DFT results

compound & space group & system & theory & remark & O–O–Si bond angle [deg] \\
\hline
α-quartz SiO2 & P3221 & F on O's site next to a vacancy of Si, charge +1, C1 symmetry, atom: the defect's O, with 1 O and 1 Si as neighbours & r2SCAN meta-GGA & further local modes may be missing & 111 \\